{"compound": "Ga2Pt2FeMnTi2", "space_group": "P-4m2, tetragonal", "system": "substitutional iridium impurity at the platinum site (site 2 of 2), 1 in 8", "method": "r2SCAN meta-GGA", "density of electronic states g(E) within roughly 0.4 eV on either side of the Fermi level [states/eV per atom]": 0.666, "spin polarization near E_F [%]": -21.36, "net spin magnetic moment per cell [Bohr magnetons]": 21.1, "maximum spin magnetic moment on a single atom [Bohr magnetons]": 3.967}
{"compound": "Zn2Mg2CaSrGe4", "space_group": "C222, orthorhombic", "method": "HSE06 hybrid DFT", "density of electronic states g(E) within roughly 0.4 eV on either side of the Fermi level [states/eV per atom]": 0.237}
{"compound": "Nb3CN2", "space_group": "P2_1, monoclinic", "system": "substitutional arsenic impurity at the nitrogen site (site 1 of 2), 1 in 8", "method": "HSE06 hybrid DFT", "density of electronic states g(E) within roughly 0.4 eV on either side of the Fermi level [states/eV per atom]": 0.286}
{"compound": "In3Ag4Au5", "space_group": "Cm, monoclinic", "system": "neutral gold-on-silver antisite (next to 3 Ag, 6 Au and 3 In), 36-atom cell", "method": "r²SCAN+SOC", "remark": "doubtful", "density of electronic states g(E) within roughly 0.4 eV on either side of the Fermi level [states/eV per atom]": 0.259}